formula & symmetry & functional & result \\
\hline
PdCu$_4$In & F$\bar{4}$3m & r²SCAN & cell length a 6.876 Å; ρ 9.714 g/cc; average nearest-neighbour interatomic distance 2.567 Å \\
C$_4$H$_7$BrINSe$_2$ & Cc & HSE06 & effective mass of electrons 3.70 m₀ \\